gaseous GaOBr, name: bromooxogallium
functional: G0W0@ωB97X-D3(BJ)//ωB97X-D3(BJ)
IE of occupied level 1, numbered from the top with degenerate levels merged: 10.4 eV

gaseous Co(SiCl3)(CO)2, name: dicarbonyl(trichlorosilyl)cobalt
functional: G0W0@ωB97X-D3(BJ)//ωB97X-D3(BJ)
remark: not checked against measurements; a ground state's spin is unsure
IE of occupied level 1, numbered from the top with degenerate levels merged: 8.4 eV
IE of occupied level 2, numbered from the top with degenerate levels merged: 8.9 eV
IE of occupied level 3, numbered from the top with degenerate levels merged: 9.0 eV
IE of occupied level 4, numbered from the top with degenerate levels merged: 9.3 eV
IE of occupied level 5, numbered from the top with degenerate levels merged: 10.5 eV
IE of occupied level 6, numbered from the top with degenerate levels merged: 10.7 eV

gaseous SnHEt2, name: diethylhydridotin
functional: G0W0@ωB97X-D3(BJ)//ωB97X-D3(BJ)
remark: not checked against measurements
IE of occupied level 1, numbered from the top with degenerate levels merged: 7.6 eV
IE of occupied level 2, numbered from the top with degenerate levels merged: 9.4 eV
IE of occupied level 3, numbered from the top with degenerate levels merged: 9.7 eV
IE of occupied level 4, numbered from the top with degenerate levels merged: 10.2 eV
IE of occupied level 5, numbered from the top with degenerate levels merged: 10.6 eV
IE of occupied level 6, numbered from the top with degenerate levels merged: 12.6 eV

gaseous PtBr(CO), name: bromo(carbonyl)platinum
functional: G0W0@ωB97X-D3(BJ)//ωB97X-D3(BJ)
remark: not checked against measurements
IE of occupied level 1, numbered from the top with degenerate levels merged: 9.7 eV
IE of occupied level 2, numbered from the top with degenerate levels merged: 10.4 eV
IE of occupied level 3, numbered from the top with degenerate levels merged: 10.7 eV
IE of occupied level 4, numbered from the top with degenerate levels merged: 11.2 eV
IE of occupied level 5, numbered from the top with degenerate levels merged: 11.6 eV
IE of occupied level 6, numbered from the top with degenerate levels merged: 11.9 eV

gaseous MoOCl(OMe), name: chloro(methoxo)oxomolybdenum
functional: G0W0@ωB97X-D3(BJ)//ωB97X-D3(BJ)
remark: not checked against measurements
IE of occupied level 1, numbered from the top with degenerate levels merged: 8.7 eV
IE of occupied level 2, numbered from the top with degenerate levels merged: 9.3 eV
IE of occupied level 3, numbered from the top with degenerate levels merged: 11.4 eV
IE of occupied level 4, numbered from the top with degenerate levels merged: 11.8 eV
IE of occupied level 5, numbered from the top with degenerate levels merged: 11.8 eV
IE of occupied level 6, numbered from the top with degenerate levels merged: 11.8 eV

gaseous MoSCl3, name: trichlorosulfidomolybdenum
functional: G0W0@ωB97X-D3(BJ)//ωB97X-D3(BJ)
remark: not checked against measurements
IE of occupied level 1, numbered from the top with degenerate levels merged: 8.6 eV
IE of occupied level 2, numbered from the top with degenerate levels merged: 10.9 eV
IE of occupied level 3, numbered from the top with degenerate levels merged: 11.0 eV
IE of occupied level 4, numbered from the top with degenerate levels merged: 11.6 eV
IE of occupied level 5, numbered from the top with degenerate levels merged: 12.0 eV
IE of occupied level 6, numbered from the top with degenerate levels merged: 12.1 eV

gaseous SCl3, name: sulfur trichloride
functional: G0W0@ωB97X-D3(BJ)//ωB97X-D3(BJ)
remark: not checked against measurements
IE of occupied level 1, numbered from the top with degenerate levels merged: 9.6 eV
IE of occupied level 2, numbered from the top with degenerate levels merged: 10.9 eV
IE of occupied level 3, numbered from the top with degenerate levels merged: 11.2 eV
IE of occupied level 4, numbered from the top with degenerate levels merged: 11.7 eV
IE of occupied level 5, numbered from the top with degenerate levels merged: 12.0 eV
IE of occupied level 6, numbered from the top with degenerate levels merged: 12.3 eV

gaseous Si(SiH3)F2, name: difluoro(silyl)silicon
functional: G0W0@ωB97X-D3(BJ)//ωB97X-D3(BJ)
remark: not checked against measurements
IE of occupied level 1, numbered from the top with degenerate levels merged: 8.8 eV
IE of occupied level 2, numbered from the top with degenerate levels merged: 12.0 eV
IE of occupied level 3, numbered from the top with degenerate levels merged: 12.7 eV
IE of occupied level 4, numbered from the top with degenerate levels merged: 13.2 eV
IE of occupied level 5, numbered from the top with degenerate levels merged: 13.4 eV
IE of occupied level 6, numbered from the top with degenerate levels merged: 15.5 eV

gaseous Rh(OAc)2, name: bis(acetato)rhodium
functional: G0W0@ωB97X-D3(BJ)//ωB97X-D3(BJ)
remark: not checked against measurements
IE of occupied level 1, numbered from the top with degenerate levels merged: 9.1 eV
IE of occupied level 2, numbered from the top with degenerate levels merged: 9.5 eV
IE of occupied level 3, numbered from the top with degenerate levels merged: 9.9 eV
IE of occupied level 4, numbered from the top with degenerate levels merged: 10.3 eV
IE of occupied level 5, numbered from the top with degenerate levels merged: 10.9 eV
IE of occupied level 6, numbered from the top with degenerate levels merged: 11.5 eV

gaseous WMe4, name: tetramethyltungsten
functional: G0W0@ωB97X-D3(BJ)//ωB97X-D3(BJ)
remark: not checked against measurements
IE of occupied level 1, numbered from the top with degenerate levels merged: 6.9 eV
IE of occupied level 2, numbered from the top with degenerate levels merged: 10.0 eV
IE of occupied level 3, numbered from the top with degenerate levels merged: 10.3 eV
IE of occupied level 4, numbered from the top with degenerate levels merged: 11.1 eV
IE of occupied level 5, numbered from the top with degenerate levels merged: 11.4 eV
IE of occupied level 6, numbered from the top with degenerate levels merged: 13.4 eV

gaseous SiH2(OMe)2, name: dimethoxysilane
functional: G0W0@ωB97X-D3(BJ)//ωB97X-D3(BJ)
IE of occupied level 1, numbered from the top with degenerate levels merged: 11.1 eV
IE of occupied level 2, numbered from the top with degenerate levels merged: 11.4 eV
IE of occupied level 3, numbered from the top with degenerate levels merged: 11.5 eV
IE of occupied level 4, numbered from the top with degenerate levels merged: 12.5 eV
IE of occupied level 5, numbered from the top with degenerate levels merged: 12.9 eV
IE of occupied level 6, numbered from the top with degenerate levels merged: 14.4 eV

gaseous TiCl2(NH3), name: amminedichlorotitanium
functional: G0W0@ωB97X-D3(BJ)//ωB97X-D3(BJ)
remark: not checked against measurements
IE of occupied level 1, numbered from the top with degenerate levels merged: 7.1 eV
IE of occupied level 2, numbered from the top with degenerate levels merged: 7.6 eV
IE of occupied level 3, numbered from the top with degenerate levels merged: 11.1 eV
IE of occupied level 4, numbered from the top with degenerate levels merged: 11.5 eV
IE of occupied level 5, numbered from the top with degenerate levels merged: 12.3 eV
IE of occupied level 6, numbered from the top with degenerate levels merged: 12.4 eV

gaseous CpH, name: cyclopentadiene
functional: G0W0@ωB97X-D3(BJ)//ωB97X-D3(BJ)
IE of occupied level 1, numbered from the top with degenerate levels merged: 8.6 eV
IE of occupied level 2, numbered from the top with degenerate levels merged: 11.0 eV
IE of occupied level 3, numbered from the top with degenerate levels merged: 12.7 eV
IE of occupied level 4, numbered from the top with degenerate levels merged: 13.2 eV
IE of occupied level 5, numbered from the top with degenerate levels merged: 14.0 eV
IE of occupied level 6, numbered from the top with degenerate levels merged: 15.1 eV

gaseous Ta(NtBu)Cl3, name: (tert-butylimido)trichlorotantalum
functional: G0W0@ωB97X-D3(BJ)//ωB97X-D3(BJ)
remark: not checked against measurements
IE of occupied level 1, numbered from the top with degenerate levels merged: 10.0 eV
IE of occupied level 2, numbered from the top with degenerate levels merged: 11.8 eV
IE of occupied level 3, numbered from the top with degenerate levels merged: 12.2 eV
IE of occupied level 4, numbered from the top with degenerate levels merged: 12.5 eV
IE of occupied level 5, numbered from the top with degenerate levels merged: 12.9 eV
IE of occupied level 6, numbered from the top with degenerate levels merged: 13.1 eV

gaseous TiFCl2, name: dichlorofluorotitanium
functional: G0W0@ωB97X-D3(BJ)//ωB97X-D3(BJ)
remark: not checked against measurements
IE of occupied level 1, numbered from the top with degenerate levels merged: 9.8 eV
IE of occupied level 2, numbered from the top with degenerate levels merged: 12.2 eV
IE of occupied level 3, numbered from the top with degenerate levels merged: 12.6 eV
IE of occupied level 4, numbered from the top with degenerate levels merged: 13.2 eV
IE of occupied level 5, numbered from the top with degenerate levels merged: 13.7 eV
IE of occupied level 6, numbered from the top with degenerate levels merged: 13.8 eV

gaseous In(NMe2), name: (dimethylamido)indium
functional: G0W0@ωB97X-D3(BJ)//ωB97X-D3(BJ)
IE of occupied level 1, numbered from the top with degenerate levels merged: 7.7 eV

gaseous CrO2Br, name: bromodioxochromium
functional: G0W0@ωB97X-D3(BJ)//ωB97X-D3(BJ)
remark: not checked against measurements
IE of occupied level 1, numbered from the top with degenerate levels merged: 11.2 eV
IE of occupied level 2, numbered from the top with degenerate levels merged: 11.4 eV
IE of occupied level 3, numbered from the top with degenerate levels merged: 11.7 eV
IE of occupied level 4, numbered from the top with degenerate levels merged: 11.8 eV
IE of occupied level 5, numbered from the top with degenerate levels merged: 12.5 eV
IE of occupied level 6, numbered from the top with degenerate levels merged: 12.7 eV

gaseous ZnCl(hmds), name: (bis(trimethylsilyl)amido)chlorozinc
functional: G0W0@ωB97X-D3(BJ)//ωB97X-D3(BJ)
IE of occupied level 1, numbered from the top with degenerate levels merged: 9.1 eV

gaseous GaMe2(vinyl), name: dimethyl(vinyl)gallium
functional: G0W0@ωB97X-D3(BJ)//ωB97X-D3(BJ)
IE of occupied level 1, numbered from the top with degenerate levels merged: 9.9 eV

gaseous c-Si6H12, name: cyclohexasilane
functional: G0W0@ωB97X-D3(BJ)//ωB97X-D3(BJ)
IE of occupied level 1, numbered from the top with degenerate levels merged: 9.7 eV
IE of occupied level 2, numbered from the top with degenerate levels merged: 9.9 eV
IE of occupied level 3, numbered from the top with degenerate levels merged: 11.0 eV
IE of occupied level 4, numbered from the top with degenerate levels merged: 11.5 eV
IE of occupied level 5, numbered from the top with degenerate levels merged: 12.3 eV
IE of occupied level 6, numbered from the top with degenerate levels merged: 12.7 eV

gaseous GeCl2Br2, name: dibromodichlorogermane
functional: G0W0@ωB97X-D3(BJ)//ωB97X-D3(BJ)
IE of occupied level 1, numbered from the top with degenerate levels merged: 11.3 eV
IE of occupied level 2, numbered from the top with degenerate levels merged: 11.6 eV
IE of occupied level 3, numbered from the top with degenerate levels merged: 11.8 eV
IE of occupied level 4, numbered from the top with degenerate levels merged: 12.3 eV
IE of occupied level 5, numbered from the top with degenerate levels merged: 12.7 eV
IE of occupied level 6, numbered from the top with degenerate levels merged: 14.2 eV

gaseous IrF2(NH2), name: amidodifluoroiridium
functional: G0W0@ωB97X-D3(BJ)//ωB97X-D3(BJ)
remark: not checked against measurements
IE of occupied level 1, numbered from the top with degenerate levels merged: 9.0 eV
IE of occupied level 2, numbered from the top with degenerate levels merged: 9.1 eV
IE of occupied level 3, numbered from the top with degenerate levels merged: 9.8 eV
IE of occupied level 4, numbered from the top with degenerate levels merged: 12.5 eV
IE of occupied level 5, numbered from the top with degenerate levels merged: 14.6 eV
IE of occupied level 6, numbered from the top with degenerate levels merged: 14.8 eV

gaseous SnMe(SiH3), name: methyl(silyl)tin
functional: G0W0@ωB97X-D3(BJ)//ωB97X-D3(BJ)
IE of occupied level 1, numbered from the top with degenerate levels merged: 8.1 eV

gaseous SiEtF, name: ethylfluorosilicon
functional: G0W0@ωB97X-D3(BJ)//ωB97X-D3(BJ)
IE of occupied level 1, numbered from the top with degenerate levels merged: 9.0 eV
IE of occupied level 2, numbered from the top with degenerate levels merged: 12.8 eV
IE of occupied level 3, numbered from the top with degenerate levels merged: 13.0 eV
IE of occupied level 4, numbered from the top with degenerate levels merged: 13.3 eV
IE of occupied level 5, numbered from the top with degenerate levels merged: 15.5 eV
IE of occupied level 6, numbered from the top with degenerate levels merged: 15.6 eV